Simulation summary

HISS predicts that ordered In0.5Ga0.25Al0.25Sb0.75As0.25 (space group P1) has a directional harmonic mean hole mass ⟨1/mh*⟩⁻¹ of 0.145 m_0, a G_Hill of 33.64 GPa, an aggregate Young's modulus Y (VRH) of 84.53 GPa, a highest Γ-point phonon frequency of the simulation cell of 339.2 cm-1, a mixing enthalpy with respect to Cm In3AlSb3As and Cm Ga3AlSb3As of 2.706 meV atom⁻¹ and a Poisson's ratio from the Hill-averaged bulk and shear moduli of 0.257. rVV10 predicts that PF5 (phosphorus(V) fluoride) (space group P63/mmc) (P = 1 GPa) (remark: without LO-TO splitting) has an ω_max(Γ) of 937 cm-1. vdW-DF2 gives CsIS2O (space group Cm) a mixing enthalpy with respect to R3m CsIO3 and R3m CsIS3 of 57.30 meV atom⁻¹. DFT (r2SCAN) gives PtNi3S6 (space group R3) a mean density of states in a window of roughly ±0.2 eV centred on EF of 0.565 states/eV per atom.